DFT results

We ran DFT-HSE06 on orthorhombic Sr₂Sn₂Bi in Cmmm and found that its density of states within about 0.2 eV of the Fermi level is 0.263 states/eV per atom.
When Zn2InSb2 in P-3m1 is calculated with DFT-PBEsol, the density of states within about 0.2 eV of the Fermi level is 0.314 states/eV per atom.
We ran DFT-r2SCAN on trigonal LaLiCu₂Ni₂ in P3̄m1 (biaxial ε_∥ = +1%, (101̄0) plane) and found that its density of states within about 0.2 eV of the Fermi level is 0.531 states/eV per atom, its energy relative to the unstrained cell is 0.981 meV/atom and its mean in-plane stress, positive in tension is 1.129 GPa.
When a 2D form of americium(III) oxybromide (both in-plane lattice constants changed by +2.25%) is calculated with DFT-r2SCAN (remark: doubtful), the density of states within about 0.2 eV of the Fermi level is 0.451 states/eV per atom and the spin polarisation near the Fermi level is 100 %.
When USbSe in P4/nmm is calculated with rVV10, the density of states within about 0.2 eV of the Fermi level is 1.234 states/eV per atom, the spin polarisation near the Fermi level is 80.50 % and the largest spin moment on one atom is 2.459 μB. When it is measured, the ordered moment is 1.5 μB (ZrSiS type, for U).
We ran AM05 on tetragonal NbV₄Au₅ in P4/mmm and found that its density of states within about 0.2 eV of the Fermi level is 1.209 states/eV per atom.
We ran MS-B86bl on cubic gallium monoselenide in Fm3̄m and found that its density of states within about 0.2 eV of the Fermi level is 0.422 states/eV per atom and its mean Fermi velocity is 9.700 10⁵ m/s.
When orthorhombic Au₄InSb₃ in Cmmm (under biaxial strain of +1.5% in the (010) plane, other dimensions fixed) is calculated with DFT-r2SCAN, the density of states within about 0.2 eV of the Fermi level is 0.449 states/eV per atom, the energy relative to the unstrained cell is 6.524 meV/atom and the mean in-plane stress, positive in tension is 2.852 GPa.
When tetragonal Co₄GeSi in P4/mmm is calculated with DFT (LDA), the density of states within about 0.2 eV of the Fermi level is 1.595 states/eV per atom, the spin polarisation near the Fermi level is -34.51 % and the largest spin moment on one atom is 0.244 μB.
We ran DFT-r2SCAN on monoclinic AuNiO₂ in C2/c and found that its density of states within about 0.2 eV of the Fermi level is 0.396 states/eV per atom, its spin polarisation near the Fermi level is 78.37 % and its largest spin moment on one atom is 1.203 μB.
We ran MVS on NiAs-type NbS in P63/mmc (at 5 GPa) and found that its density of states within about 0.2 eV of the Fermi level is 0.648 states/eV per atom and its mean Fermi velocity is 5.393 10⁵ m/s.
When orthorhombic molybdenum diarsenide in Cmc2₁ (biaxial ε_∥ = -1%, (001) plane) is calculated with DFT-HSE06, the density of states within about 0.2 eV of the Fermi level is 0.088 states/eV per atom.